Calculated properties

| compound | space group | system | theory | remark | result |
|---|---|---|---|---|---|
| Ge at the bcc-Mo Σ17 (530)[001] symmetric tilt grain boundary | - | ground-state interstitial site, Γ = 1/0.87 atoms/nm² | r2SCAN | this method missed its lab check | segregation energy from substitutional solution in bulk molybdenum (negative when the solute is bound) 0.00 eV |
| c-Si | - | F–Au defect pair (F_i–Au_Si), charge 0, C1 symmetry, local vibrational mode: the only one found about its light atoms, mainly a stretch of Si-F | r2SCAN | the ground state's spin is unsure; further local modes may be missing | proportion of the vibrational mode's kinetic energy localised on the fluorine of the defect 0.63; fractional contribution to the mode kinetic energy from a Si neighbour 1.61 Å away from the F of the defect 0.37; vibration angle of the defect's F atom from a ⟨111⟩ direction 6 degrees |
| 2H-MoS2 (P63/mmc) with Ta on 12.5% of the Mo sites (2.3×10²¹ cm⁻³) | - | bulk layered crystal, periodic array of neutral dopants, at the undoped r2SCAN+rVV10 lattice, no spin-orbit coupling | r2SCAN on r2SCAN+rVV10 geometries | the same calculation in HSE06 missed its lab check | theoretical hole-induced band gap change in the pristine host (jellium model, equal carrier density) 0.022 eV; m*_opt (undoped host + jellium, same hole concentration) 0.977 m_0; unscreened plasma frequency ħω_p (undoped host, same hole density, compensating jellium) 1.80 eV |
| HfCl4 adsorbed at the a-Al2O3 surface with an F density of 7.2 per nm² | - | 0.90 intact molecules per nm² | rev-vdW-DF2//r2SCAN+rVV10 | not checked against measurements; one small patch, and a learned potential made the glass; the surface is metastable, as it has a lower form; at best metastable, as a reacted form is lower in r2SCAN+rVV10 | adsorption energy (negative if bound) -1.14 eV |
| bare W(110) | - | inhibitor layer of acetone (bound by acetone → C3H5O* + ½ H2), 1.48 nm² cell | RPBE//r2SCAN+rVV10 | r2SCAN+rVV10 missed its lab check on layers' densities and losses | coverage-dependent reaction energy per added molecule (0 to 0.7 molecules per nm²) -0.63 eV; coverage-dependent reaction energy per added molecule (0.7 to 1.3 molecules per nm²) -0.59 eV; coverage-dependent reaction energy per added molecule (1.3 to 2 molecules per nm²) -0.64 eV; coverage-dependent reaction energy per added molecule (2 to 2.7 molecules per nm²) -0.72 eV; coverage-dependent reaction energy per added molecule (2.7 to 4 molecules per nm²) 0.70 eV; coverage-dependent reaction energy per added molecule (4 to 4.7 molecules per nm²) 0.37 eV |
| solid C8H18Ge2 (SMILES [CH3][Ge]([CH3])([CH3])[C]#[C][Ge]([CH3])([CH3])[CH3]) | - | hypothetical molecular crystal, P21/c, primitive cell containing 2 f.u., structure prototype: the Si analog | rev-vdW-DF2 | this method missed its lab check on differences between like compounds; probably too high, as the crystal has no thermal expansion or disorder; a very soft mode may overstate the entropy and pressure | molar sublimation entropy Δ_subS_m(298 K, 1 bar) 217 J/(mol K) |
| one Cs atom on a perfect, vacancy-free 1T-PtSe2 ML sheet (freestanding) | - | - | rev-vdW-DF2 on r2SCAN+rVV10 geometries | the same calculation in r2SCAN+rVV10 missed its lab check | E_b at the lowest-energy site, relative to the free atom (positive = bound) 1.95 eV |
| monoclinic La4B2CI5 | C2/m, #12 | r2SCAN-relaxed structure, b < c < a | PBEsol | without dispersion, so weakly bound layers or chains may lie too far apart | ρ×λ figure of merit (constant mean free path, from the isotropic average of the conductivity tensor) 117 ×10⁻¹⁶ Ω m² |